Crystal; Symmetry; Method; Remark; E_mix (ref. Tl2SeBr6 and In2SeBr6, both I4/m) [meV/atom]
TlInSeBr6; I-4, #82; PET-OMat-S (machine-learned potential); doubtful: the cell and its end members may not have kept one structure; 0.042